Calculated properties

amorphous GaZnO_x (Ga/Zn = 2/1), nearest metal to an H on metal at interstitial H (charge -1) / LAK ΔSCF on r2SCAN geometries (remark: not checked against measurements; a learned potential made the glass; most sites include a lasting rearrangement of the glass; most sites probably have a lower form) / 1σ spread of the Ga 2p core-level binding-energy shift over 4 sites where that atom is Ga 0.31 eV
perovskite LaInO₃ / LDA / static k value (at 0 K) 24.7
gaseous Ni(allyl)2, name: bis(allyl)nickel / B2GP-PLYP-D3(BJ)//ωB97X-D3(BJ) (remark: not checked against measurements; the double hybrid and the other functionals disagree; spin-contaminated) / adiabatic IE 7.93 eV
ZnInGaO₄ in No. 160, W substitutional on Zn, ordered approximant, net defect charge +4 e, 1×10²⁶ defects/m³, e-ph scattering omitted / HSE06 (partly with r2SCAN force constants) + T-matrix and Boltzmann transport (remark: the same calculation in r2SCAN missed its lab check on dopants that give free carriers; the real, disordered material conducts heat much less well) / mean inverse phonon lifetime at 0.5 THz from the defect mass difference alone 0.017 ns⁻¹ / mean inverse phonon lifetime at 1 THz from the defect mass difference alone 0.34 ns⁻¹ / mean inverse phonon lifetime at 1.5 THz from the defect mass difference alone 2.9 ns⁻¹ / mean inverse phonon lifetime at 2 THz from the defect mass difference alone 29 ns⁻¹ / mean inverse phonon lifetime at 3 THz from the defect mass difference alone 40 ns⁻¹ / mean inverse phonon lifetime at 4 THz from the defect mass difference alone 47 ns⁻¹
amorphous Si₃N₄ film surface with NH₂ and NH site densities of 4.3 and 4.3 nm⁻², respectively, tricarbonyl(trimethylenemethane)ruthenium adsorbed on a full inhibitor layer of benzenethiol (bound by PhSH + NH2* → C6H5S* + NH3; 3.4 per nm²), less one molecule per cell,, 1.16 nm² of surface per supercell / transition-state theory on ωB97M-V//r2SCAN+rVV10 (remark: not checked against measurements; one patch of a glass that a learned potential made; the slab has a lower form; with estimated vibrations) / log10 of the molecular desorption rate constant in s⁻¹ at 150 °C 11.6 / log10 of the molecular desorption rate constant in s⁻¹ at 250 °C 12.8
amorphous In-Ga-Zn-O (In:Ga:Zn = 2:1:2), O atom (bonded to 2 In and 1 Ga at 1.82 to 2.13 Å), defect-free quenched configuration #4 / HSE06 on r2SCAN geometries (remark: such values missed their lab check; a learned potential made the glass) / ¹⁷O QCC (C_Q) 5.28 MHz
alpha-quartz SiO₂, Fe substitutional on Si, charge -2, spin 2, about C2 symmetry, nucleus: Fe with 4 O at 1.95 Å, part of the defect and with the most spin / PBEsol on HSE06 geometries (remark: transition-metal guests' couplings missed their lab check; the orbital term is left out, and may be large) / isotropic component of the ⁵⁷Fe A tensor -16.9 MHz / ⁵⁷Fe dipolar hyperfine parameter A_dip (A∥ = A_iso + 2A_dip) 5.23 MHz
m-HfO₂, Ta substitutional on Hf, most stable geometry for each charge state / r2SCAN (remark: not checked against measurements) / relaxation volume at charge -1, Fermi level at the top of the valence band 2.2 Å^3 / charge-state -1 relaxation volume, Fermi level pinned to the conduction band edge 1.4 Å^3
one cesium atom on an unsupported 1H-WS₂ monolayer with two neighbouring columns of sulfur removed, at the top of the penetration barrier / r2SCAN+rVV10 / E_def of the sheet 3.70 eV
gas-phase dissociative ionization e⁻ + GeCl2(OtBu) → GeCl2⁺ + OtBu + 2 e⁻ / r2SCAN-D4//ωB97X-D3(BJ) (remark: not checked against measurements) / thermodynamic threshold (T = 0 K) 11.79 eV
4H-SiC in No. 186, pair made of a P substitutional on C and a C monovacancy, 4H polytype, charge +1, on the C site with 4 Si at 1.89 Å and the C site with 4 Si at 1.88 to 1.90 Å, atom: Si with 2 C at 1.87 Å, 1 P at 2.25 Å and 1 Si at 2.49 Å, 1.7 Å from the defect / r2SCAN ΔSCF (remark: such values missed their lab check; the frozen core may make Si's shifts 10 to 20% too large) / Si 2p BE shift referenced to the same crystallographic site in the pristine host 0.05 eV / Si 2p BE shift referenced to the mean over Si sites in the pristine host 0.07 eV / Si 2p BE shift due to initial-state effects, relative to the same lattice site in the pristine bulk 0.47 eV / final-state relaxation contribution to the Si 2p BE shift from the perfect-lattice value at the same site -0.42 eV
decomposition of surface-bound MoO₂Br to surface-bound MoOBr and oxygen adatom on Mo(110) / harmonic transition-state theory on RPBE//rev-vdW-DF2 (remark: the saddle has no imaginary mode on a rigid slab; the saddle is mainly another motion than the bond's breaking) / log10 of the forward rate coefficient in s⁻¹ at 200 °C 8.5 / log10 of the forward rate coefficient in s⁻¹ at 300 °C 9.1 / log10 of the forward rate coefficient in s⁻¹ at 400 °C 9.6 / log10 of the reverse rate constant in s⁻¹ at 300 °C, per site at unit coverages 3.1
bare amorphous Al₂O₃ substrate, MoCl5 adsorbed, 1.11 nm² supercell, gas pressure 10 Pa / transition-state theory on rev-vdW-DF2//r2SCAN+rVV10 (remark: this method missed its lab check on desorption; one patch of a glass that a learned potential made; the adsorbed molecule has a nearly broken bond) / log10(θ) at adsorption-desorption equilibrium for the intact molecule, 250 °C, reactions ignored 0.0
fragmentation of adsorbed CHCCH into CHC and CH adspecies on Al-terminated RuAl(100) / rev-vdW-DF2 (remark: not checked against measurements) / ΔrE for separately adsorbed species 1.02 eV
the gas-phase reaction Co(EtCp)2 + NH3 → Co(EtCp)(NH2) + EtCpH / ωB97M(2)//PBE0-D3(BJ) (remark: not checked against measurements; the saddle lies below the separated products; a ground state's spin is unsure; the products need a change of spin; the barrier from the reactants' complex may be much higher) / apparent enthalpy barrier of the single step at 298 K, relative to infinitely separated reactants 172.3 kJ mol⁻¹
Co_W in free-standing monolayer 2H-WSe₂ / HSE06 (remark: such values missed their lab check) / donor level (+/0) above Ev 0.28 eV / donor level (+/0) below Ec 1.79 eV / position of the +1/0 defect transition level relative to E_vac -5.19 eV / acceptor level (0/−) above Ev 0.99 eV / acceptor level (0/−) below Ec 1.08 eV / position of the 0/-1 defect transition level relative to E_vac -4.48 eV